At the DFT-r2SCAN level, an In atom (with a share of the trapped electrons; neighbours O at 2.04, 2.10, 2.29 and 2.37 Å; nearest metal Ga at 2.59 Å; 1.54 Å from the defect) at an O vacancy (charge 0; the missing O was bonded to 3 In and 1 Ga; nearest metals In at 1.5 Å, Ga at 1.8 Å, In at 2.6 Å, In at 2.7 Å and Ga at 3.2 Å) in amorphous InGaZnO₄ with a low mass density of 5.53 g cm⁻³ (remark: not checked against measurements; a learned potential made the glass; includes a lasting rearrangement of the glass; with the core hole its sign may differ) shows an initial-state In 1s core-level shift (CLS) from the mean In binding energy in the defect-free film of 0.46 eV and an initial-state ΔBE(In 1s) vs. the same atom without the defect of 0.55 eV.

According to transition-state theory on HSE06-D3(BJ)//r²SCAN+rVV10, the reaction [CHO2]* + HfCp(NMe2)3 → NMe2* + [CHO2]Hf(C5H5)(NMe2)2 (HfCp(NMe2)3 = (cyclopentadienyl)tris(dimethylamido)hafnium) at a full inhibitor layer of HCOOH (bound by HCOOH + OH* → CHO2* + H2O; 4.1 per nm²) on a-SiO₂ with an OH site density of 4.1 sites/nm² (1.45 nm² cell, gas at 10 Pa) (remark: not checked against measurements; one patch of a glass that a learned potential made; the slab has a lower form; with estimated vibrations) has a log10 of the net rate per site in s⁻¹ at 150 °C, ignoring competing reactions of -19.1, a log10 of the net rate per site in s⁻¹ at 250 °C, ignoring competing reactions of -16.6 and a log10 of the net rate per site in s⁻¹ at 350 °C, ignoring competing reactions of -14.9.